First-principles data

According to r2SCAN, Fe12As5 in R32 has a states at the Fermi level of 0.45 per eV per atom.
According to r2SCAN, HfTiRu in Amm2 has a nearest neighbours (Ti–Ru) of 2.56 Å and a nearest neighbours (Hf–Ru) of 2.74 Å.
At the r2SCAN+rVV10 level, Sn3PtS8 in R-3m shows a band centre from the valence band top (filled shells, S 3p) of -2.43 eV.
According to r2SCAN, CaYPtCu in F-43m has a volume of 20.8 Å³/atom.
According to r2SCAN, Sr2LaZn3 in Cmmm has an interband ε2 (0.5 eV) of 74, an interband ε2 (0.75 eV) of 50, an interband ε2 (1 eV) of 30, an interband ε2 (1.25 eV) of 20, an interband ε2 (1.5 eV) of 18 and an interband ε2 (2 eV) of 15.
According to r2SCAN, antiperovskite AlSc3C has an interband ε2 (3 eV) of 13 and an interband ε2 (5 eV) of 8.3.
At the r2SCAN level, PtPd12Sb3 in P4/mmm shows a formation energy of -0.30 eV/atom.
At the r2SCAN level, NbK2F6 in P42/mnm shows a nearest neighbours (Nb–F) of 1.94 Å and a nearest neighbours (K–F) of 2.57 Å.
At the r2SCAN+rVV10 level, Bi2DyK3Se6 in C2/m shows a mean Bader charge (K) of 0.80 e, a mean Bader charge (Dy) of 1.90 e, a mean Bader charge (Bi) of 1.20 e and a mean Bader charge (Se) of -1.12 e.
According to r2SCAN, GaIn2Ca in P4/mmm has an absorption of a small sphere in water (400 to 700 nm) of 9.5 μm²/μm³ and an absorption of a small sphere in water (700 to 1350 nm) of 1.9 μm²/μm³.
According to r2SCAN, AgMgSrBa in Amm2 has an electrons per atom (filled shells, Ba 5p) of 6.0, a band centre from the Fermi level (filled shells, Ba 5p) of -14.45 eV, an electrons per atom (filled shells, Ag 4d) of 9.9 and a band centre from the Fermi level (filled shells, Ag 4d) of -4.95 eV.
According to r2SCAN+rVV10 shifted to the HSE06 gap, YSbI6 in C2 has a refractive index at long wavelengths of 2.40, an electronic permittivity of 5.78, a refractive index at 589 nm of 2.64, a birefringence at long wavelengths of 0.064, a birefringence at 589 nm of 0.104 and a Abbe number of 6.9.
According to r2SCAN+rVV10, C9H10N3O9Sm in P-1 has a bulk over shear modulus of 2.51, a longitudinal sound speed of 3.98 km/s, a transverse sound speed of 2.03 km/s, a mean sound speed of 2.28 km/s, a Debye temperature of 314 K and a minimum lattice thermal conductivity of 0.96 W/(m K).
At the r2SCAN level, GaIn5S7 in P21/m shows a formation energy of -0.68 eV/atom.
At the r2SCAN+rVV10 level, Zn2SiTe4 in P-42m shows an electrons per atom (filled shells, Zn 3d) of 10, a band centre from the valence band top (filled shells, Zn 3d) of -7.22 eV, an electrons per atom (filled shells, Si 3p) of 2.5, an electrons per atom (filled shells, Te 5s) of 1.9, a band centre from the valence band top (filled shells, Te 5s) of -11.07 eV and an electrons per atom (filled shells, Te 5p) of 4.6.
According to r2SCAN, SnTi9O20 in C2/m has an electron density of states mass of 4.1 m_e, an effective density of conduction states at 300 K of 2.1e+20 per cm³, a distance to the next conduction band of 0.01 eV, a hole mass of 1.9 m_e, a hole density of states mass of 2.0 m_e and an effective density of valence states at 300 K of 7e+19 per cm³.